Calculations on the (100) surface of IrB (Cmcm) (6.0 Å film) with MACE-MPA-0 (machine-learned potential) yield an E_surf of 2.25 J m-2.
With r2SCAN+D3(BJ), we obtain for N replacing O (site 2 of 2) in LuH2O2Cl (Pnma, orthorhombic) (12.5% N) (remark: doubtful: the result may have an error that comes from the set-up or the analysis) a maximum site-projected spin moment of 0.254 μ_B.
Calculations on Cr16CoNi (C2/m, monoclinic) with PET-OMat-S (machine-learned potential) yield a volume per atom of 11.5 Å3/atom.
Calculations on a neutral Ni-on-Ag antisite defect in CoNi2AgAl4 (P4/mmm, tetragonal) (32-atom cell, from the pure elements) with SevenNet-0 (machine-learned potential) yield a formation enthalpy of -1.00 eV.
With GGA-PBEsol, we obtain for Ge replacing S in greenockite (cadmium sulfide) (1 in 24) a net μ_spin per cell of 2 μ_B and a maximum site-projected spin moment of 0.502 μ_B.
Calculations on La replacing Y in Y2Rh3PdGa4 (C222, orthorhombic) (1 in 6) with r²SCAN yield an energy of substitution of -0.02 eV.
Calculations on a neutral Hf-on-Ge antisite defect in HfGe2SiO8 (C2/m, monoclinic) (24-atom cell) with HSE yield an average outward displacement of the defect's nearest neighbors of 0.114 Å and a largest displacement magnitude among host-lattice atoms of 0.440 Å.
Calculations on Hf3Zr6N (Cmc2_1, orthorhombic) with GGA-PBEsol yield a DOS within ~0.4 eV of EF of 0.827 states/eV per atom, an arithmetic mean of the Voigt and Reuss shear moduli of 56.70 GPa, a Young's modulus (Voigt–Reuss–Hill average) of 145.9 GPa, an isotropic Poisson ratio (VRH) of 0.287, an aggregate compressional wave velocity VP of 4.606 km/s and a polycrystalline shear wave velocity of 2.519 km/s.
With HSE06+D3(BJ), we obtain for W2Mo3S6Se4 (Cm, monoclinic) a calculated band gap Eg of 1.45 eV.
Calculations on Mg replacing Fe in D019 Fe3Ga (1 in 18) with HISS yield a DOS within ~0.4 eV of EF of 0.279 states/eV per atom, a spin polarization ratio near the Fermi energy of -20.11 %, a net μ_spin per cell of 47.61 μ_B and a maximum site-projected spin moment of 3.038 μ_B.
Calculations on Cd substituting for Ga (site 3 of 3) in Ga7P6As (R3) (1 in 14) with PET-OMAD-S (machine-learned potential) yield an energy of substitution of 1.28 eV.
Calculations on a neutral missing W atom in TiW2 (Fd-3m, cubic) (24-atom cell, Ti-rich) with LDA (remark: doubtful: it includes the strain energy of another functional's geometry) yield a formation enthalpy of 3.85 eV.
Calculations on the (11-20) surface of HCoOCl (P6_3mc, hexagonal) (6.6 Å film) with GGA-PBEsol yield an EA of 5.31 eV.
With LDA, we obtain for MnFe2 (Fmmm, orthorhombic) a net magnetization of 1.61 μB/atom.
With MACE-MPA-0 (machine-learned potential), we obtain for a neutral missing Zr atom (11-fold site) in Zr3Pd4Sb4 (P1, triclinic) (33-atom cell, from the pure elements) a formation enthalpy of 2.31 eV.
Calculations on La3PdGa3Ge2 (P-62m, hexagonal) with r²SCAN yield a volume per atom of 22.8 Å3/atom.
With LDA, we obtain for the (100) surface of MgAg2Cu (I-4m2, tetragonal) (9.8 Å film) a DOS within ~0.2 eV of EF of 0.359 states/eV per atom.
With r²SCAN, we obtain for Fe2Pt2Ni3 (C2/m) (remark: doubtful: it includes the strain energy of another functional's geometry) a ΔEf of -0.17 eV/atom.
With GGA-PBEsol, we obtain for MnGe4Se5 (I4, tetragonal) a ΔEf of -0.24 eV/atom.
Calculations on HfTiInN (P-3m1) with r²SCAN yield a volume per atom of 15.6 Å3/atom.
With HSEsol, we obtain for Zn replacing Nb in D022 niobium trialuminide (1 in 9) a DOS within ~0.4 eV of EF of 0.153 states/eV per atom.
Calculations on YPtAs (P63/mmc) with r2SCAN+rVV10 yield a DOS within ~0.4 eV of EF of 0.236 states/eV per atom.
Calculations on the (101) surface of LiLuS2 (I4_1/amd, tetragonal) (9.5 Å film) with r2SCAN+D3(BJ) yield an EA of 3.18 eV.
With HSE, we obtain for In4GaAsSb4 (R3m, rhombohedral) a DOS within ~0.4 eV of EF of 0.044 states/eV per atom.